CsIn2PuBr6 [P1] by r²SCAN+U => average Bader charge of Cs 0.87 e, average Bader charge of In 0.73 e, average Bader charge of Pu 1.95 e, average Bader charge of Br -0.71 e
K2ReBr4Cl2 [C2/m] by r²SCAN+rVV10 shifted to the HSE06 gap => refractive index at 589 nm nearly normal to the bc plane 1.96, n (λ = 589 nm, E at 28° to c) 2.05, n (λ = 589 nm, E at 27° to b) 2.07
WNi4P16 [C2/c] by r2SCAN meta-GGA => total DOS at the Fermi energy calculated with SOC 0.39 per eV per atom, cohesive energy including spin-orbit coupling 4.12 eV/atom
FrIrCl6 [R-3m] by r²SCAN+rVV10 => product of resistivity and electron mean free path along the least favourable axis 185 ×10⁻¹⁶ Ω m², degree of transport spin polarisation -100 %
Sc2RhAl [P4/mmm] by r2SCAN meta-GGA => number of 3d electrons per scandium atom in filled states 1.9, Sc 3d-band center vs. EF (occupied states) -2.08 eV, number of 4d electrons per rhodium atom in filled states 8.4, Rh 4d-band center vs. EF (occupied states) -2.65 eV, number of 3p electrons per aluminum atom in filled states 2.5, Al 3p-band center vs. EF (occupied states) -2.47 eV
BiPdIrO6 [P4_2nm] by r2SCAN meta-GGA => orbital-resolved DOS at EF for Bi 6s (eV⁻¹ per Bi atom) 0.080, orbital-resolved DOS at EF for Bi 6p (eV⁻¹ per Bi atom) 0.034, orbital-resolved DOS at EF for Pd 4d (eV⁻¹ per Pd atom) 0.60, orbital-resolved DOS at EF for Ir 5d (eV⁻¹ per Ir atom) 0.51, orbital-resolved DOS at EF for O 2p (eV⁻¹ per O atom) 0.15
FrKSnO3 [C2/c] by r2SCAN meta-GGA => valence-band separation Ev1 − Ev2 0.01 eV
BaAg2ScSe4 [I222] by r²SCAN+rVV10 => electric field gradient (EFG) Vzz at scandium nuclei 1.56 ×10²¹ V/m², η of the EFG at Sc 0.42, absolute value of eQV_zz/h at the scandium nucleus 8.30 MHz, highest nuclear quadrupole resonance frequency of scandium 1.75 MHz, electric field gradient (EFG) Vzz at selenium nuclei 25.2 ×10²¹ V/m², η of the EFG at Se 0.14
K3Cd2PdF9 [P-3m1] by HSE06 hybrid DFT => calculated bandgap energy 3.67 eV
BiScSe [P4/nmm] by r²SCAN+rVV10 => number of 6s electrons per bismuth atom in filled states 1.8, Bi 6s-band center vs. EF (occupied states) -11.16 eV, number of 6p electrons per bismuth atom in filled states 3.2, Bi 6p-band center vs. EF (occupied states) -2.96 eV, number of 3d electrons per scandium atom in filled states 1.9, Sc 3d-band center vs. EF (occupied states) -3.07 eV
CsK2UF6 [R3] by r²SCAN+U => net spin moment 0.30 μB/atom
Mg3HfZr [P63mc] by r2SCAN meta-GGA => absorption cross section per unit volume of a small sphere in water from 400 to 700 nm 15 μm²/μm³, absorption cross section per unit volume of a small sphere in water from 700 to 1350 nm 3.7 μm²/μm³